First-principles data

According to r2SCAN meta-GGA, vanadium monotelluride (VTe) (Cmcm) (in the VSe lattice) has a highest spin moment of any atom of 2.208 Bohr magnetons.